First-principles data

crystal, space group, method, remark, result
FeTaTi₂, #139, MN15-L, doubtful, N(E) within ~0.2 eV of E_F 0.946 states/eV per atom; spin polarization near the Fermi level -1.54 %; maximum spin magnetic moment on a single atom 2.081 Bohr magnetons
CoNi4Pd3, Cmmm, PBEsol, -, V/N 12.1 Å³/atom
K₂GeCl₆, #87, r2SCAN, -, electron effective mass 0.55 mₑ
SnCd₅S₅Se, #156, HSE06, -, calculated E_g 0.00 eV